Simulation summary

[r2SCAN+rVV10] YAgTe2 [P3m1, No. 156]: modulus of elasticity in shear = 12.7 GPa, Young modulus = 35.1 GPa, Poisson ratio (ν) = 0.38, ρ_calc = 5.99 g cm⁻³, bulk modulus −V(∂P/∂V) = 49.3 GPa, A_U = 1.0; vs measured: density 6.6 g/cm³ (trigonal, CuScS2 type, X-ray)
[r²SCAN] La2Ag3Al [Cm, No. 8]: minimum Ag–Al interatomic distance = 2.68 Å, d_NN(Ag–Ag) = 2.82 Å, minimum La–Ag interatomic distance = 3.18 Å
[r²SCAN] V2RhPd2 [I4/mmm, No. 139]: modulus of elasticity in shear = 86.7 GPa, Young modulus = 226 GPa, Poisson ratio (ν) = 0.31, ρ_calc = 9.89 g cm⁻³, bulk modulus −V(∂P/∂V) = 194 GPa, A_U = 0.97
[r2SCAN+rVV10 shifted to the HSE06 gap] Ba3AsOCl [P21/m, No. 11]: refractive index extrapolated to infinite wavelength = 2.28, high-frequency relative permittivity = 5.20, refractive index at 589 nm = 2.63, optical birefringence (λ → ∞) = 0.113, birefringence at a wavelength of 589 nm = 0.493, E_onset (direct absorption, α = 1/μm) = 2.13 eV
[r²SCAN] Zr4Co4Si7 [I4/mmm, No. 139]: modulus of elasticity in shear = 127 GPa, Young modulus = 311 GPa, Poisson ratio (ν) = 0.22, ρ_calc = 6.33 g cm⁻³, bulk modulus −V(∂P/∂V) = 188 GPa, A_U = 0.07
[r2SCAN+U] SnV3O8 [Cm, No. 8]: number of 5s electrons per tin atom in filled states = 0.6, centre of gravity of the occupied Sn 5s states with respect to the top of the valence band = -8.55 eV, number of 5p electrons per tin atom in filled states = 0.8, centre of gravity of the occupied Sn 5p states with respect to the top of the valence band = -6.18 eV, number of 3d electrons per vanadium atom in filled states = 2.9, centre of gravity of the occupied V 3d states with respect to the top of the valence band = -3.76 eV
[r²SCAN] YRh4O8 [R-3m, No. 166]: DOS at the Fermi level = 0.083 per eV per atom
[r²SCAN] SrRh2Ir [R-3m]: formation energy from the elements = -0.16 eV per atom